DFT results

compound; system; method; remark; work of separation (at the weakest cut) [J/m²]
the CsCl-type IrAl(110) / 15.8 O atoms per nm² / CsCl-type IrAl(110) junction; listed from the bottom up, close-packed rows parallel; DFT-PBEsol; "the same calculation in r2SCAN missed its lab check; an idealized interface; the parted faces rebuild; a lower structure may exist"; 1.49